Computed values

a Nb₃Sb₂Te₅(111) slab (space group I4̄3m) was studied in r²SCAN+rVV10 (remark: may be polar), where its surface formation energy equals 1.12 J/m².

Within r²SCAN+rVV10, the (112) surface of Cu3Au2 (space group I4/mmm) is found to have a surface formation energy of 1.66 J/m². As measured, Cu0.6Au0.4 (alloy) has a mean surface energy of 0.93 J/m² (1123 K).

The (210) surface of MgTe (space group Fm-3m) was studied in DFT-r2SCAN, where its surface formation energy equals 0.39 J/m².

Within DFT-r2SCAN, a Na₂CS₃(101̄) slab (space group C2/c) is found to have a surface formation energy of 0.13 J/m².

a Pt₆GaAl(211) slab (space group Fm3̄m) was studied in DFT-r2SCAN, where its surface formation energy equals 1.91 J/m².

Within r²SCAN+rVV10, a Rh₃Ge₂Sb(112̄1) slab (space group P6/mmm) is found to have a surface formation energy of 1.19 J/m².

Within DFT-PBEsol, a Mg₂Rh₃Sb(112̄6) slab (space group R3̄m) is found to have a surface formation energy of 1.49 J/m².

a Sc₂OS(0001) slab (space group P6₃/mmc) was studied in r²SCAN+rVV10, where its surface formation energy equals 1.20 J/m².